DFT results

Rb2ZrPdAs2 (P-4m2) was studied in r2SCAN+rVV10, where its formation energy equals -0.82 eV/atom.
AlC3Nb4 MAX phase was studied in r2SCAN, where its root-mean-square Fermi velocity equals 4.11 10⁵ m/s.
Within r2SCAN, Cd2Y (P6/mmm) is found to have a formation energy of -0.39 eV/atom.
Within PBEsol, for the best-conducting or the mean polarisation, CCd6SnTa2 (R-3m) (wavelength: 532, thickness: 10) is found to have an energy of the lowest plasmon for the best-conducting or the mean polarisation of 11.31 eV.